Computed values

According to PBEsol, defect pyrochlore CsW2O6 (-4.5% biaxial strain parallel to (001), zero out-of-plane strain) has a density of states N(E) averaged over approximately E_F ± 0.4 eV of 0.483 states/eV per atom, a strain energy per atom of 63.94 meV atom⁻¹ and an average in-plane normal stress (+ tensile, − compressive) of -15.49 GPa.

At the PBE level, RuCoIrPtSi8 (No. 25) ((001) biaxial strain, ε = +1.2%) shows a density of states N(E) averaged over approximately E_F ± 0.4 eV of 0.333 states/eV per atom.

At the PBE level, Fe2PtNi9 (No. 123) ((001) biaxial strain, ε = +2%) shows a density of states N(E) averaged over approximately E_F ± 0.4 eV of 1.060 states/eV per atom, a spin polarisation of the electronic states near the Fermi level of -52.59 % and a maximum site-projected spin moment of 2.837 μ_B.

According to r2SCAN, W4HfSi7 (No. 38) (under 4 GPa pressure) has a density of states N(E) averaged over approximately E_F ± 0.4 eV of 0.141 states/eV per atom.

At the PBE level, TaMn2 (P63/mmc) (+1.6% biaxial strain in the (0001) plane) shows a density of states N(E) averaged over approximately E_F ± 0.4 eV of 1.451 states/eV per atom.

According to PBEsol, IrPt2Ni5Si8 (Pm) (+2.4% biaxial strain in the (001) plane, other dimensions held) has a density of states N(E) averaged over approximately E_F ± 0.4 eV of 0.281 states/eV per atom, a strain energy per atom of 19.77 meV atom⁻¹ and an average in-plane normal stress (+ tensile, − compressive) of 9.544 GPa.

At the PBE level, Ca3NiReSe7 (No. 107) shows a density of states N(E) averaged over approximately E_F ± 0.4 eV of 0.566 states/eV per atom.

At the PBE+rVV10L level, WCr2B3 (No. 38) shows a density of states N(E) averaged over approximately E_F ± 0.4 eV of 0.630 states/eV per atom.

According to revPBE, MoTi2VO8 (No. 35) has a density of states N(E) averaged over approximately E_F ± 0.4 eV of 0.362 states/eV per atom, a spin polarisation of the electronic states near the Fermi level of 75.37 % and a maximum site-projected spin moment of 1.393 μ_B.

At the PBEsol level, TaCoCu (No. 63) shows a density of states N(E) averaged over approximately E_F ± 0.4 eV of 1.199 states/eV per atom, a spin polarisation of the electronic states near the Fermi level of -3.28 % and a maximum site-projected spin moment of 0.713 μ_B.

At the r2SCAN level, Cu2InAlO5 (No. 194) shows a density of states N(E) averaged over approximately E_F ± 0.4 eV of 0.354 states/eV per atom, a spin polarisation of the electronic states near the Fermi level of -87.40 % and a maximum site-projected spin moment of 0.660 μ_B.

According to r2SCAN, Pt4B3 (No. 15) has a density of states N(E) averaged over approximately E_F ± 0.4 eV of 0.213 states/eV per atom.

At the WC level, HfZr2NbO8 (No. 25) (+3.6% biaxial strain parallel to (001), zero out-of-plane strain) (remark: doubtful: the average over energy may be far from the value at the Fermi level itself, and can even change the other way) shows a density of states N(E) averaged over approximately E_F ± 0.4 eV of 0.251 states/eV per atom.

At the PBEsol level, Hf3TiAl2C2 (No. 164) ((0001) biaxial strain, ε = +0.75%) shows a density of states N(E) averaged over approximately E_F ± 0.4 eV of 0.341 states/eV per atom, a strain energy per atom of 1.808 meV atom⁻¹ and an average in-plane normal stress (+ tensile, − compressive) of 2.495 GPa.

At the PBE level, Ti5SnAs6 (No. 12) shows a density of states N(E) averaged over approximately E_F ± 0.4 eV of 0.624 states/eV per atom.

According to PBEsol, Hf3NbO8 (No. 221) (remark: doubtful) has a density of states N(E) averaged over approximately E_F ± 0.4 eV of 0.326 states/eV per atom.